Calculated properties

Zr2AuAg in P4mm, (110) surface, 7.4 Å film / GGA-PBEsol / surface energy 1.65 J/m2
Ti$_2$InN MAX phase, (11$\bar{2}$0) surface plane, 6.1 Å film / GGA-PBEsol / density of states within about 0.2 eV of the Fermi level 0.640 states/eV per atom